Calculated properties

Compound  Space group  Case  Functional  Remark  Result
tetragonal PbTiO3  P4mm, tetragonal  (110) in-plane biaxial strain of +2%  PET-MAD-S 1.6 (machine-learned potential)  -  strain-induced change in total energy 5.614 meV per atom; average in-plane stress (σ_xx + σ_yy)/2 (tensile > 0) 3.319 GPa
Hf2CrN3  C2/m  Immm order  LDA  doubtful: it includes the strain energy of another functional's geometry  energy relative to the C2/c ordering -16.61 meV per atom